DFT results

compound  symmetry  case  theory  remark  result
Li₄InAsO₆  C2, #5  Li-site Cr (Cr_Li), Wyckoff position 2a (0, 0.67, 0)  r2SCAN with HSE06 band edges  -  charge-state transition level (3+/4+) referenced to the VBM 0.73 eV; charge-state transition level (3+/4+) under the CBM 4.17 eV; charge-state transition level (2+/3+) referenced to the VBM 1.15 eV; charge-state transition level (2+/3+) under the CBM 3.75 eV; charge-state transition level (+/2+) referenced to the VBM 3.31 eV; charge-state transition level (+/2+) under the CBM 1.58 eV
wurtz-stannite Cu₂HgSiSe₄  -  Hg-site Li (Li_Hg)  r2SCAN with HSE06 band edges  -  charge-state transition level (-/0) referenced to the VBM 0.04 eV; charge-state transition level (-/0) under the CBM 1.01 eV
Na₂Ba₂UO₂S₄  P1̄, #2  O-site N (N_O)  r2SCAN with HSE06 band edges  further charges may be stable  charge-state transition level (-/0) referenced to the VBM 0.87 eV; charge-state transition level (-/0) under the CBM 1.69 eV
Ga2SbSe4  P4/nnc  Br on Se's site  r2SCAN+rVV10 with HSE06 band edges  -  charge-state transition level (3-/+) referenced to the VBM 1.70 eV; charge-state transition level (3-/+) under the CBM 0.79 eV